{"compound": "reaction IrCp(CO)2* → Ir(CO)2* + (Cp)* on Ir(100)", "method": "rev-vdW-DF2", "remark": "this method missed its lab check; it probably has a faster way to split", "transition-state energy referenced to the vapour-phase reactant [eV]": -3.97}
{"compound": "reaction MoH2(EtCp)2* → MoH2(cyclo[C(CH2CH2)CHCHCHCH])(EtCp)* + H* on Mo(110) precovered with 9.1 O per nm²", "system": "1.75 nm² of surface per periodic cell", "method": "rev-vdW-DF2", "remark": "this method missed its lab check on clean surfaces' barriers", "transition-state energy referenced to the vapour-phase reactant [eV]": -2.56, "ETS(covered) − ETS(clean), both relative to the gas phase [eV]": 1.51}
{"compound": "reaction RuCp2* → Ru(Cp)* + (Cp)* on Ru(10-15) precovered with 8.9 O per nm²", "system": "1.69 nm² of surface per periodic cell", "method": "r2SCAN+rVV10//rev-vdW-DF2", "remark": "the same calculation in rev-vdW-DF2 missed its lab check on clean surfaces' barriers; the layer has a lower arrangement that the search missed; the layer rearranges into a higher form than its reference, and a lower one may exist; the search may have missed a lower arrangement of the layer", "transition-state energy referenced to the vapour-phase reactant [eV]": -2.36, "ETS(covered) − ETS(clean), both relative to the gas phase [eV]": 1.41}
{"compound": "the reaction HCOOH* → HCO* + OH* on Rh(211) precovered with 1.7 (Cp) per nm²", "system": "1.78 nm² cell", "method": "r2SCAN+rVV10//rev-vdW-DF2", "remark": "the same calculation in rev-vdW-DF2 missed its lab check on clean surfaces' barriers; the search may have missed a lower arrangement of the layer; any barrier to entering the layer is left out; the slab's lower magnetic state isn't used", "transition-state energy referenced to the vapour-phase reactant [eV]": -0.61}